First-principles data

Mg<sub>4</sub>La<sub>2</sub>ZnHg<sub>3</sub> (Amm2) by PBEsol (remark: doubtful: the cell and its end members may not have kept one structure) => mixing enthalpy with respect to I4/mmm Mg<sub>2</sub>LaZn<sub>2</sub> and I4/mmm Mg<sub>2</sub>LaHg<sub>2</sub> -0.786 meV per atom
Mg<sub>2</sub>LaZnHg (Cmcm) by PET-OMat-S (machine-learned potential) (remark: doubtful: the cell and its end members may not have kept one structure) => mixing enthalpy with respect to I4/mmm Mg<sub>2</sub>LaZn<sub>2</sub> and I4/mmm Mg<sub>2</sub>LaHg<sub>2</sub> 2.864 meV per atom